{"compound": "AuIrS2", "space_group": "P63/mmc", "method": "r2SCAN", "theoretical least direct gap [eV]": 1.63, "theoretical band gap with spin-orbit coupling [eV]": 1.29}
{"compound": "BaCu₄S₃", "space_group": "Pnma", "method": "r2SCAN", "mean electron effective mass [electron masses]": 0.58}